Calculated properties

r2SCAN+rVV10 run on wurtzite-structure GaN containing 16.7 at.% magnesium and 8.33 at.% tantalum relative to total cations, stress-free, one quasi-random Ga36Mg8Ta4N48 cell, uniform polarization reversal through the layered hexagonal structure (remark: this method missed its lab check; real films switch at far lower fields) finished: ideal coercive field from the steepest point of the switching energy profile, forward = 32.4 MV/cm, theoretical intrinsic coercivity from the steepest slope of the polarization-reversal path, backward = 30.9 MV/cm
DFT-r2SCAN run on Y,Ta-codoped polar orthorhombic HfO2 (Pca2₁) with 6.25% Y and 6.25% Ta on the cation sites, (001) film at 0% biaxial strain, one quasi-random Hf28Y2Ta2O64 cell, uniform polarization reversal through the tetragonal structure (remark: the same calculation in r2SCAN+rVV10 missed its lab check; real films switch at far lower fields) finished: ideal coercive field from the steepest point of the switching energy profile, forward = 15.2 MV/cm, theoretical intrinsic coercivity from the steepest slope of the polarization-reversal path, backward = 15.8 MV/cm
r2SCAN+rVV10 run on polar Pca2₁ phase of Hf0.25Zr0.75O2 with 6.25 cat.% Al and compensating vacancies on 1.56% of O sites, stress-free, one quasi-random Zr23Hf7Al2O63 cell, uniform polarization reversal through the tetragonal structure (remark: this method missed its lab check; real films switch at far lower fields) finished: ideal coercive field from the steepest point of the switching energy profile, forward = 7.9 MV/cm, theoretical intrinsic coercivity from the steepest slope of the polarization-reversal path, backward = 3.7 MV/cm
DFT (LDA) run on polar orthorhombic (Pca21) Hf0.5Zr0.5O2 with Tb on 6.25% of the cation sites and compensating vacancies on 1.56% of the O sites, stress-free, one quasi-random Hf15Zr15Tb2O63 cell, uniform polarization reversal with oxygen crossing the cation planes, through Pbcm (remark: the same calculation in r2SCAN+rVV10 missed its lab check; real films switch at far lower fields) finished: ideal coercive field from the steepest point of the switching energy profile, forward = 17.8 MV/cm, theoretical intrinsic coercivity from the steepest slope of the polarization-reversal path, backward = 16.7 MV/cm
r2SCAN+rVV10 run on wurtzite ZnO doped with Al (12.5% of cation sites), charge-compensated by cation vacancies (6.25% of cation sites), stress-free, one quasi-random Zn39Al6O48 cell, uniform polarization reversal through the layered hexagonal structure (remark: this method missed its lab check; real films switch at far lower fields) finished: ideal coercive field from the steepest point of the switching energy profile, forward = 14.2 MV/cm, theoretical intrinsic coercivity from the steepest slope of the polarization-reversal path, backward = 12.5 MV/cm
DFT-PBEsol run on polar Pca2₁ phase of HfO2 with 12.5 cat.% Y and compensating vacancies on 3.12% of O sites, (111) film at 0% biaxial strain, one quasi-random Hf28Y4O62 cell, uniform polarization reversal through the tetragonal structure (remark: the same calculation in r2SCAN+rVV10 missed its lab check; the tetragonal structure is distorted; real films switch at far lower fields) finished: ideal coercive field from the steepest point of the switching energy profile, forward = 14.1 MV/cm, theoretical intrinsic coercivity from the steepest slope of the polarization-reversal path, backward = 8.3 MV/cm
r2SCAN+rVV10 run on polar orthorhombic (Pca21) HfO2 with Ce on 12.5% of the cation sites, (111) film at 0% biaxial strain, one quasi-random Hf28Ce4O64 cell, uniform polarization reversal with oxygen crossing the cation planes, through Pbcm (remark: this method missed its lab check; real films switch at far lower fields) finished: ideal coercive field from the steepest point of the switching energy profile, forward = 16.4 MV/cm, theoretical intrinsic coercivity from the steepest slope of the polarization-reversal path, backward = 16.2 MV/cm
DFT-PBEsol run on polar orthorhombic (Pca21) ZrO2 with N on 3.12% of the anion sites and compensating vacancies on 1.56% of the O sites, (111) film at -2% biaxial strain, Zr32O61N2 cell, uniform polarization reversal with oxygen crossing the cation planes, through Pbcm (remark: the same calculation in r2SCAN+rVV10 missed its lab check; real films switch at far lower fields) finished: ideal coercive field from the steepest point of the switching energy profile, forward = 15.2 MV/cm, theoretical intrinsic coercivity from the steepest slope of the polarization-reversal path, backward = 15.5 MV/cm
r2SCAN+rVV10 run on polar orthorhombic (Pca21) HfO2 with Be on 3.12% of the cation sites and compensating vacancies on 1.56% of the O sites, (111) film at 0% biaxial strain, one quasi-random Hf31BeO63 cell, uniform polarization reversal with the polar and spacer layers swapping roles (remark: this method missed its lab check; another path to the same state is lower; real films switch at far lower fields) finished: ideal coercive field from the steepest point of the switching energy profile, forward = 16.7 MV/cm, theoretical intrinsic coercivity from the steepest slope of the polarization-reversal path, backward = 16.5 MV/cm
DFT-PBEsol run on ferroelectric orthorhombic (Pca2_1) ZrO2 with 1.56% uncompensated oxygen vacancies (per O site), (001) film at 0% biaxial strain, Zr32O63 cell, uniform polarization reversal through the tetragonal structure (remark: the same calculation in r2SCAN+rVV10 missed its lab check; real films switch at far lower fields) finished: ideal coercive field from the steepest point of the switching energy profile, forward = 10.5 MV/cm, theoretical intrinsic coercivity from the steepest slope of the polarization-reversal path, backward = 10.6 MV/cm
DFT-PBEsol run on ZrO2:N,F in the polar Pca21 orthorhombic phase, 1.56% N and 1.56% F anion-site substitution, stress-free, Zr32O62NF cell, uniform polarization reversal with the polar and spacer layers swapping roles (remark: the same calculation in r2SCAN+rVV10 missed its lab check; real films switch at far lower fields) finished: ideal coercive field from the steepest point of the switching energy profile, forward = 10.9 MV/cm, theoretical intrinsic coercivity from the steepest slope of the polarization-reversal path, backward = 7.9 MV/cm
DFT-PBEsol run on wurtzite-structure GaN containing 12.5 at.% calcium and 12.5 at.% tin relative to total cations, stress-free, one quasi-random Ga36Ca6Sn6N48 cell, uniform polarization reversal through the layered hexagonal structure (remark: the same calculation in r2SCAN+rVV10 missed its lab check; real films switch at far lower fields) finished: ideal coercive field from the steepest point of the switching energy profile, forward = 30.2 MV/cm, theoretical intrinsic coercivity from the steepest slope of the polarization-reversal path, backward = 29.6 MV/cm
DFT-r2SCAN run on Ge,Ce-codoped polar orthorhombic ZrO2 (Pca2₁) with 3.12% Ge and 3.12% Ce on the cation sites, stress-free, one quasi-random Zr30GeCeO64 cell, uniform polarization reversal through the tetragonal structure (remark: the same calculation in r2SCAN+rVV10 missed its lab check; real films switch at far lower fields) finished: ideal coercive field from the steepest point of the switching energy profile, forward = 6.5 MV/cm, theoretical intrinsic coercivity from the steepest slope of the polarization-reversal path, backward = 6.2 MV/cm
DFT-PBEsol run on wurtzite AlN with Y on 33.3% of the cation sites, (0001) film at -1% biaxial strain, one quasi-random Al32Y16N48 cell, uniform polarization reversal through the layered hexagonal structure (remark: the same calculation in r2SCAN+rVV10 missed its lab check; real films switch at far lower fields) finished: ideal coercive field from the steepest point of the switching energy profile, forward = 31.0 MV/cm, theoretical intrinsic coercivity from the steepest slope of the polarization-reversal path, backward = 31.3 MV/cm
DFT-r2SCAN run on wurtzite-structure GaN containing 4.17 at.% zinc and 4.17 at.% tin relative to total cations, stress-free, one quasi-random Ga44Zn2Sn2N48 cell, uniform polarization reversal through the layered hexagonal structure (remark: the same calculation in r2SCAN+rVV10 missed its lab check; real films switch at far lower fields) finished: ideal coercive field from the steepest point of the switching energy profile, forward = 36.7 MV/cm, theoretical intrinsic coercivity from the steepest slope of the polarization-reversal path, backward = 36.5 MV/cm
r2SCAN+rVV10 run on Sr,Ta-codoped polar orthorhombic Hf0.5Zr0.5O2 (Pca2₁) with 6.25% Sr and 12.5% Ta on the cation sites, stress-free, one quasi-random Hf13Zr13Ta4Sr2O64 cell, uniform polarization reversal with the polar and spacer layers swapping roles (remark: this method missed its lab check; another path to the same state is lower; real films switch at far lower fields) finished: ideal coercive field from the steepest point of the switching energy profile, forward = 10.1 MV/cm, theoretical intrinsic coercivity from the steepest slope of the polarization-reversal path, backward = 9.0 MV/cm
DFT (LDA) run on polar Pca2₁ phase of HfO2 with 6.25 cat.% Gd and compensating vacancies on 1.56% of O sites, (001) film at -2% biaxial strain, one quasi-random Hf30Gd2O63 cell, uniform polarization reversal with the polar and spacer layers swapping roles (remark: the same calculation in r2SCAN+rVV10 missed its lab check; real films switch at far lower fields) finished: ideal coercive field from the steepest point of the switching energy profile, forward = 13.7 MV/cm, theoretical intrinsic coercivity from the steepest slope of the polarization-reversal path, backward = 9.2 MV/cm
DFT-PBEsol run on S-substituted polar orthorhombic HfO2 (Pca2_1) with S on 6.25% of the anion sites, stress-free, Hf32O60S4 cell, uniform polarization reversal through the tetragonal structure (remark: the same calculation in r2SCAN+rVV10 missed its lab check; the tetragonal structure is distorted; real films switch at far lower fields) finished: ideal coercive field from the steepest point of the switching energy profile, forward = 18.0 MV/cm, theoretical intrinsic coercivity from the steepest slope of the polarization-reversal path, backward = 18.0 MV/cm
r2SCAN+rVV10 run on w-Al0.75Sc0.25N:(Ti,C) with Ti substituting 8.33% of cations and C substituting 8.33% of anions, stress-free, one quasi-random Al32Sc12Ti4C4N44 cell, uniform polarization reversal through the layered hexagonal structure (remark: this method missed its lab check; real films switch at far lower fields) finished: ideal coercive field from the steepest point of the switching energy profile, forward = 13.1 MV/cm, theoretical intrinsic coercivity from the steepest slope of the polarization-reversal path, backward = 9.7 MV/cm
r2SCAN+rVV10 run on polar orthorhombic Hf0.5Zr0.5O2 whose cation sites are 3.12% La and 3.12% Gd, with 1.56% of the O sites vacant to compensate, stress-free, one quasi-random Hf15Zr15LaGdO63 cell, uniform polarization reversal through the tetragonal structure (remark: this method missed its lab check; real films switch at far lower fields) finished: ideal coercive field from the steepest point of the switching energy profile, forward = 10.5 MV/cm, theoretical intrinsic coercivity from the steepest slope of the polarization-reversal path, backward = 7.6 MV/cm
DFT-PBEsol run on polar orthorhombic (Pca21) ZrO2 with Lu on 6.25% of the cation sites and compensating vacancies on 1.56% of the O sites, (111) film at +2% biaxial strain, one quasi-random Zr30Lu2O63 cell, uniform polarization reversal through the tetragonal structure (remark: the same calculation in r2SCAN+rVV10 missed its lab check; the tetragonal structure is distorted; real films switch at far lower fields) finished: ideal coercive field from the steepest point of the switching energy profile, forward = 6.1 MV/cm, theoretical intrinsic coercivity from the steepest slope of the polarization-reversal path, backward = 4.9 MV/cm
DFT-PBEsol run on wurtzite ZnO with Ca on 8.33% of the cation sites, (0001) film at -2% biaxial strain, one quasi-random Zn44Ca4O48 cell, uniform polarization reversal through the layered hexagonal structure (remark: the same calculation in r2SCAN+rVV10 missed its lab check; real films switch at far lower fields) finished: ideal coercive field from the steepest point of the switching energy profile, forward = 37.1 MV/cm, theoretical intrinsic coercivity from the steepest slope of the polarization-reversal path, backward = 37.3 MV/cm
DFT-PBEsol run on Sc,V-codoped polar orthorhombic HfO2 (Pca2₁) with 6.25% Sc and 6.25% V on the cation sites, stress-free, one quasi-random Hf28Sc2V2O64 cell, uniform polarization reversal with oxygen crossing the cation planes, through Pbcm (remark: the same calculation in r2SCAN+rVV10 missed its lab check; real films switch at far lower fields) finished: ideal coercive field from the steepest point of the switching energy profile, forward = 14.8 MV/cm, theoretical intrinsic coercivity from the steepest slope of the polarization-reversal path, backward = 12.1 MV/cm
DFT-r2SCAN run on polar orthorhombic (Pca21) HfO2 with Sc on 12.5% of the cation sites and compensating vacancies on 3.12% of the O sites, (111) film at +2% biaxial strain, one quasi-random Hf28Sc4O62 cell, uniform polarization reversal with oxygen crossing the cation planes, through Pbcm (remark: the same calculation in r2SCAN+rVV10 missed its lab check; real films switch at far lower fields) finished: ideal coercive field from the steepest point of the switching energy profile, forward = 17.9 MV/cm, theoretical intrinsic coercivity from the steepest slope of the polarization-reversal path, backward = 18.3 MV/cm
DFT-PBEsol run on wurtzite AlN with As on 2.08% of the anion sites, stress-free, Al48N47As cell, uniform polarization reversal through the layered hexagonal structure (remark: the same calculation in r2SCAN+rVV10 missed its lab check; real films switch at far lower fields) finished: ideal coercive field from the steepest point of the switching energy profile, forward = 28.1 MV/cm, theoretical intrinsic coercivity from the steepest slope of the polarization-reversal path, backward = 28.1 MV/cm
DFT-r2SCAN run on Sc,V-codoped polar orthorhombic Hf0.5Zr0.5O2 (Pca2₁) with 9.38% Sc and 9.38% V on the cation sites, stress-free, one quasi-random Hf13Zr13Sc3V3O64 cell, uniform polarization reversal with oxygen crossing the cation planes, through Pbcm (remark: the same calculation in r2SCAN+rVV10 missed its lab check; real films switch at far lower fields) finished: ideal coercive field from the steepest point of the switching energy profile, forward = 14.9 MV/cm, theoretical intrinsic coercivity from the steepest slope of the polarization-reversal path, backward = 10.6 MV/cm
DFT (LDA) run on wurtzite-structure AlN containing 25 at.% strontium and 25 at.% zirconium relative to total cations, stress-free, one quasi-random Al24Sr12Zr12N48 cell, uniform polarization reversal through the layered hexagonal structure (remark: the same calculation in r2SCAN+rVV10 missed its lab check; real films switch at far lower fields) finished: ideal coercive field from the steepest point of the switching energy profile, forward = 23.3 MV/cm, theoretical intrinsic coercivity from the steepest slope of the polarization-reversal path, backward = 15.8 MV/cm
DFT-PBEsol run on polar Pca2₁ phase of Hf0.5Zr0.5O2 with 12.5 cat.% Sc and compensating vacancies on 3.12% of O sites, (001) film at +2% biaxial strain, one quasi-random Hf14Zr14Sc4O62 cell, uniform polarization reversal with the polar and spacer layers swapping roles (remark: the same calculation in r2SCAN+rVV10 missed its lab check; real films switch at far lower fields) finished: ideal coercive field from the steepest point of the switching energy profile, forward = 21.2 MV/cm, theoretical intrinsic coercivity from the steepest slope of the polarization-reversal path, backward = 14.3 MV/cm
DFT-r2SCAN run on wurtzite ZnS with Cd on 4.17% of the cation sites, stress-free, one quasi-random Zn46Cd2S48 cell, uniform polarization reversal through the layered hexagonal structure (remark: the same calculation in r2SCAN+rVV10 missed its lab check; real films switch at far lower fields) finished: ideal coercive field from the steepest point of the switching energy profile, forward = 30.9 MV/cm, theoretical intrinsic coercivity from the steepest slope of the polarization-reversal path, backward = 30.9 MV/cm
DFT (LDA) run on anion-doped polar o-Hf0.5Zr0.5O2 with 3.12% of the anion sites occupied by N and 1.56% of the O sites vacant as charge compensation, (001) film at 0% biaxial strain, one quasi-random Hf16Zr16O61N2 cell, uniform polarization reversal with the polar and spacer layers swapping roles (remark: the same calculation in r2SCAN+rVV10 missed its lab check; real films switch at far lower fields) finished: ideal coercive field from the steepest point of the switching energy profile, forward = 12.2 MV/cm, theoretical intrinsic coercivity from the steepest slope of the polarization-reversal path, backward = 8.4 MV/cm
DFT-r2SCAN run on wurtzite Al0.67Sc0.33N with C on 4.17% of the anion sites and O on 4.17% of the anion sites, stress-free, one quasi-random Al32Sc16C2N44O2 cell, uniform polarization reversal through the layered hexagonal structure (remark: the same calculation in r2SCAN+rVV10 missed its lab check; real films switch at far lower fields) finished: ideal coercive field from the steepest point of the switching energy profile, forward = 13.8 MV/cm, theoretical intrinsic coercivity from the steepest slope of the polarization-reversal path, backward = 10.2 MV/cm
DFT (LDA) run on wurtzite AlN with B on 4.17% of the cation sites and La on 4.17% of the cation sites, stress-free, one quasi-random Al44B2La2N48 cell, uniform polarization reversal through the layered hexagonal structure (remark: the same calculation in r2SCAN+rVV10 missed its lab check; real films switch at far lower fields) finished: ideal coercive field from the steepest point of the switching energy profile, forward = 31.8 MV/cm, theoretical intrinsic coercivity from the steepest slope of the polarization-reversal path, backward = 33.7 MV/cm